DFT results

According to transition-state theory on HSE06-D3(BJ)//r2SCAN+rVV10, bis(cyclopentadienyl)cobalt adsorbed on methylated amorphous SiO2 (a model of SiOCH), with 2.8 Si-CH3 and 1.4 OH per nm² (1.45 nm² cell) (remark: not checked against measurements; one patch of a glass that a learned potential made; the slab may have a lower form) has an Arrhenius E_a for molecular desorption at 250 °C of 0.61 eV, a log10 of the molecular desorption rate constant in s⁻¹ at 150 °C of 9.7, a log10 of the molecular desorption rate constant in s⁻¹ at 250 °C of 11.2, a log10 of the molecular desorption rate constant in s⁻¹ at 350 °C of 12.1 and a log10 of the molecular desorption rate constant in s⁻¹ at 450 °C of 12.8.